With HSE06, we obtain for Ca2LaRuO6 (calcium lanthanum ruthenium oxide) (space group P21) (temperature: 300) (remark: without scattering by spins) a lattice thermal conductivity (LTC) along the highest-LTC direction, HSE06-BTE, 300 K of 2.10 W/mK, a κ_L,avg (300 K, isotopically pure, BTE, HSE06) of 2.02 W/mK, a κ_lat (a axis, 300 K, HSE06 BTE) of 2.10 W/mK, a phononic thermal conductivity κ_ph parallel to the crystallographic b axis at 300 K from the BTE at the HSE06 level of 2.10 W/mK and a c-axis κ_l at T = 300 K obtained by solving the BTE at the HSE06 level of 1.95 W/mK.

Calculations on Cd1 Ga4 P4 S1 (space group R3m) with r²SCAN+rVV10 yield a rigidity modulus of 46 GPa and a Young's modulus of 117 GPa.